Calculated properties

DD-PBE0 on HSE06 geometries run on hexagonal La2O3, oxygen–germanium complex (O(i)–Ge(La)), charge 0, spin 1/2, about C1 symmetry, nucleus: La with 7 O at 2.37 to 2.67 Å, 2.63 Å from the atom with the most spin (remark: this charge is never the stable one; the isotropic part lacks core polarization) finished: ¹³⁹La isotropic hyperfine coupling constant = -10.2 MHz, ¹³⁹La dipolar hyperfine term A_dip (A∥ = A_iso + 2A_dip) = 1.11 MHz